| crystal | symmetry | system | method | remark | result |
|---|---|---|---|---|---|
| Y$_5$SnSe$_4$(100) surface | I4/m | 4.6 Å film | DFT (PBEsol) | doubtful | electronic DOS in a window of about ±0.2 eV centered on the Fermi energy 0.488 states/eV per atom |
| Ti$_4$C$_2$SbP(11$\bar{2}$0) surface | P$\bar{6}$m2 | 7.9 Å film | DFT (PBEsol) | - | electronic DOS in a window of about ±0.2 eV centered on the Fermi energy 0.445 states/eV per atom |
| LiInF$_3$ | - | (001)-oriented film, about 13 Å thick (on the ordered crystal's own axes), with Ga for the outermost In | DFT (PBEsol) | - | electronic DOS in a window of about ±0.2 eV centered on the Fermi energy 0.341 states/eV per atom |
| AgCu2 | P-3m1 | (11-20) surface, 6.7 Å film | hybrid DFT (HSE06) | - | electronic DOS in a window of about ±0.2 eV centered on the Fermi energy 0.217 states/eV per atom |
| ScIrBi | F$\bar{4}$3m | - | vdW-DF-cx | - | electronic DOS in a window of about ±0.2 eV centered on the Fermi energy 0.868 states/eV per atom; average Fermi velocity 3.812 10⁵ m/s |
| NbSi$_2$C$_3$ | Imm2 | - | DFT (r2SCAN) | - | electronic DOS in a window of about ±0.2 eV centered on the Fermi energy 0.386 states/eV per atom |
| Sc6Sb3AsSe2 | C2/m | (010) surface, 5.9 Å film | TASK | - | electronic DOS in a window of about ±0.2 eV centered on the Fermi energy 0.447 states/eV per atom |
| UHg$_2$(11$\bar{2}$0) surface | P6/mmm | 7.6 Å film | DFT (r2SCAN) | - | electronic DOS in a window of about ±0.2 eV centered on the Fermi energy 0.893 states/eV per atom; near-E$_F$ spin polarization 11.57 %; maximum site-projected spin moment 3.128 μB |
| Cu2GeSTe2 | Imm2 | - | DFT (r2SCAN) | - | electronic DOS in a window of about ±0.2 eV centered on the Fermi energy 0.256 states/eV per atom |
| BaAu$_2$InBi(100) surface | I$\bar{4}$m2 | 9.4 Å film | r2SCAN+D3(BJ)-ATM+SOC | - | electronic DOS in a window of about ±0.2 eV centered on the Fermi energy 0.452 states/eV per atom |
| VRuNiGa | I-4m2 | - | r2SCAN+rVV10 | - | electronic DOS in a window of about ±0.2 eV centered on the Fermi energy 0.565 states/eV per atom; average Fermi velocity 1.736 10⁵ m/s |
| Ti$_2$Ru$_4$PtAl$_3$(11$\bar{2}$0) surface | R3m | 4.3 Å film | HSE12 | - | electronic DOS in a window of about ±0.2 eV centered on the Fermi energy 0.331 states/eV per atom |
| HfV$_3$In$_2$C$_2$(11$\bar{2}$0) surface | P3m1 | 6.1 Å film | DFT (r2SCAN) | - | electronic DOS in a window of about ±0.2 eV centered on the Fermi energy 0.610 states/eV per atom |
| MgYNi$_2$Si$_2$(10$\bar{1}$0) surface | P$\bar{3}$m1 | 10.5 Å film | vdW-DF-cx | - | electronic DOS in a window of about ±0.2 eV centered on the Fermi energy 0.666 states/eV per atom |
| MnP-type iridium monosilicide(010) surface | Pnma | 9.7 Å film | hybrid DFT (HSE06) | - | electronic DOS in a window of about ±0.2 eV centered on the Fermi energy 0.320 states/eV per atom |
| Nb$_5$In$_2$(100) surface | C2/m | 14.9 Å film | DFT (PBEsol) | - | electronic DOS in a window of about ±0.2 eV centered on the Fermi energy 0.805 states/eV per atom |
| AuAg$_5$Zn$_6$(010) surface | Cmmm | 19.7 Å film | DFT (PBEsol) | - | electronic DOS in a window of about ±0.2 eV centered on the Fermi energy 0.260 states/eV per atom |
| Ni$_4$Zn(10$\bar{1}$1) surface | R$\bar{3}$m | 4.3 Å film | PBEsol+SOC | - | electronic DOS in a window of about ±0.2 eV centered on the Fermi energy 1.673 states/eV per atom; maximum site-projected spin moment 0.762 μB; magnitude of the largest atomic orbital magnetic moment 0.090 μB |
| Zr3B4 | Immm | (100) surface, 8.0 Å film | hybrid DFT (HSE06) | - | electronic DOS in a window of about ±0.2 eV centered on the Fermi energy 0.324 states/eV per atom |
| Ti4CoZn3 | P4/mmm | (110) surface, 4.3 Å film | DFT (PBEsol) | - | electronic DOS in a window of about ±0.2 eV centered on the Fermi energy 0.961 states/eV per atom; near-E$_F$ spin polarization -3.07 %; maximum site-projected spin moment 0.967 μB |
| Ni$_4$Au$_2$Si$_7$(001) surface | C2/m | 7.5 Å film | rMS-RPBEl | - | electronic DOS in a window of about ±0.2 eV centered on the Fermi energy 0.464 states/eV per atom |
| YPd$_2$Ga(100) surface | Pnma | 10.9 Å film | HISS | - | electronic DOS in a window of about ±0.2 eV centered on the Fermi energy 0.468 states/eV per atom |
| HfTiAuN | Cmcm | (001) surface, 8.6 Å film | DFT (r2SCAN) | - | electronic DOS in a window of about ±0.2 eV centered on the Fermi energy 0.498 states/eV per atom |
| CaPdAgSi$_2$ | I$\bar{4}$m2 | - | r2SCAN+D3(BJ) | - | electronic DOS in a window of about ±0.2 eV centered on the Fermi energy 0.411 states/eV per atom |